Calculated properties

1. RbSbTe2 (R-3m, No. 166): PET-OMat-S (machine-learned potential) elastic constant C44 15.61 GPa, Hill-averaged Poisson ratio 0.267, longitudinal sound speed in the polycrystalline material 2.922 km s⁻¹, isotropic aggregate VS 1.647 km s⁻¹, Debye temperature ΘD from the average sound velocity 161.7 K